First-principles data

Hf2TiNi (110) in P4/mmm, 11.0 Å film | HSE06 | calculated band gap 0.00 eV
V2Ti2O7 in P-1, (010) surface, 15.0 Å film | SCAN+rVV10 | calculated band gap 0.56 eV